{"compound": "UB12(001) slab", "space_group": "Fm-3m, no. 225", "system": "7.4 Å film", "method": "rVV10", "electronic density of states near the Fermi level (within about 0.2 eV) [states/eV per atom]": 0.584}
{"compound": "PdGa3(100) slab", "space_group": "Cmcm, no. 63", "system": "6.8 Å film", "method": "GGA-PBEsol", "remark": "doubtful", "electronic density of states near the Fermi level (within about 0.2 eV) [states/eV per atom]": 0.296}
{"compound": "GdPtSi", "space_group": "I4_1md, no. 109", "method": "HSE06", "electronic density of states near the Fermi level (within about 0.2 eV) [states/eV per atom]": 0.453, "spin polarization P close to the Fermi level [%]": 4.09, "largest on-site spin moment [μ_B]": 7.148}
{"compound": "Rh2Co(10-10) slab", "space_group": "P-3m1, no. 164", "system": "4.6 Å film", "method": "HSE06", "electronic density of states near the Fermi level (within about 0.2 eV) [states/eV per atom]": 0.432, "spin polarization P close to the Fermi level [%]": -22.88, "largest on-site spin moment [μ_B]": 2.314}
{"compound": "Rh2Ga5(001) slab", "space_group": "C2/c, no. 15", "system": "7.1 Å film", "method": "GGA-PBEsol", "electronic density of states near the Fermi level (within about 0.2 eV) [states/eV per atom]": 0.351}
{"compound": "ZrRh5In4(110) slab", "space_group": "P4/mmm, no. 123", "system": "6.9 Å film", "method": "HSE06", "electronic density of states near the Fermi level (within about 0.2 eV) [states/eV per atom]": 0.436}
{"compound": "Rh8Cu(110) slab", "space_group": "I4/mmm, no. 139", "system": "22.6 Å film", "method": "BEEF-vdW", "electronic density of states near the Fermi level (within about 0.2 eV) [states/eV per atom]": 1.781}
{"compound": "CaPdGe(010) slab", "space_group": "P2_1/c, no. 14", "system": "11.4 Å film", "method": "GGA-PBEsol", "electronic density of states near the Fermi level (within about 0.2 eV) [states/eV per atom]": 0.492}
{"compound": "PtNi2Si3(11-20) slab", "space_group": "R3m, no. 160", "system": "5.6 Å film", "method": "MS0", "electronic density of states near the Fermi level (within about 0.2 eV) [states/eV per atom]": 0.401}
{"compound": "Ba2SrZn", "system": "thin film exposing the (110) face, about 8 Å thick", "method": "GGA-PBEsol", "electronic density of states near the Fermi level (within about 0.2 eV) [states/eV per atom]": 1.325}
{"compound": "Sc3BC3", "system": "thin film exposing the (110) face, about 12 Å thick (on the ordered crystal's own axes), with Hf for the outermost Sc", "method": "HSE06", "electronic density of states near the Fermi level (within about 0.2 eV) [states/eV per atom]": 0.216}
{"compound": "Zr4NS", "system": "(110) film, about 8 Å thick ({100} on the underlying tetragonal axes), with Te for the outermost S", "method": "HSE06", "electronic density of states near the Fermi level (within about 0.2 eV) [states/eV per atom]": 0.508}
{"compound": "Au2AgAl(110) slab", "space_group": "P4/mmm, no. 123", "system": "4.4 Å film", "method": "HISS", "electronic density of states near the Fermi level (within about 0.2 eV) [states/eV per atom]": 0.467}
{"compound": "rutile VO2", "space_group": "P42/mnm", "system": "(001) surface, 7.0 Å film", "method": "GGA-PBEsol", "electronic density of states near the Fermi level (within about 0.2 eV) [states/eV per atom]": 0.477, "spin polarization P close to the Fermi level [%]": 79.71, "largest on-site spin moment [μ_B]": 0.679}
{"compound": "TiCoGeSi(100) slab", "space_group": "Pmn2_1, no. 31", "system": "7.6 Å film", "method": "WC", "electronic density of states near the Fermi level (within about 0.2 eV) [states/eV per atom]": 0.747}
{"compound": "Ru3Ir3Co", "space_group": "R3m, no. 160", "method": "r²SCAN", "electronic density of states near the Fermi level (within about 0.2 eV) [states/eV per atom]": 0.948, "spin polarization P close to the Fermi level [%]": -12.75, "largest on-site spin moment [μ_B]": 1.954}
{"compound": "Au3In2Bi2(001) slab", "space_group": "C2/m, no. 12", "system": "5.7 Å film", "method": "HSE12s", "electronic density of states near the Fermi level (within about 0.2 eV) [states/eV per atom]": 0.274}
{"compound": "Ta10Nb3", "space_group": "P-1", "system": "(010) surface, 16.2 Å film", "method": "r2SCAN+SOC", "electronic density of states near the Fermi level (within about 0.2 eV) [states/eV per atom]": 1.276}
{"compound": "YCoGa", "space_group": "P-62m, no. 189", "method": "SOGGA", "electronic density of states near the Fermi level (within about 0.2 eV) [states/eV per atom]": 0.857}
{"compound": "ZrNb2N(100) slab", "space_group": "P4/nmm, no. 129", "system": "9.8 Å film", "method": "LDA", "electronic density of states near the Fermi level (within about 0.2 eV) [states/eV per atom]": 0.882}
{"compound": "MnP-type IrSi(010) slab", "system": "9.7 Å film", "method": "rVV10", "electronic density of states near the Fermi level (within about 0.2 eV) [states/eV per atom]": 0.548}
{"compound": "Y2Sb", "system": "(001) film, about 8 Å thick", "method": "LDA+U", "electronic density of states near the Fermi level (within about 0.2 eV) [states/eV per atom]": 0.863}
{"compound": "Sr2AgGa(010) slab", "space_group": "Amm2, no. 38", "system": "4.5 Å film", "method": "HISS", "remark": "doubtful", "electronic density of states near the Fermi level (within about 0.2 eV) [states/eV per atom]": 0.491}
{"compound": "Zr6ZnSb2(10-10) slab", "space_group": "P-62m, no. 189", "system": "13.2 Å film", "method": "GGA-PBEsol", "electronic density of states near the Fermi level (within about 0.2 eV) [states/eV per atom]": 1.005}